Simulation summary

Calculations on a Zn atom (bonded to 4 O at 1.88 to 2.11 Å) in InGaZnO4 (amorphous, low density, 5.53 g/cm³) (sample 5, generated by quenching, no defect introduced) with LAK on r²SCAN geometries (remark: such values missed their lab check; a learned potential made the glass) yield a quadrupole coupling C_Q of ⁶⁷Zn of -28.5 MHz.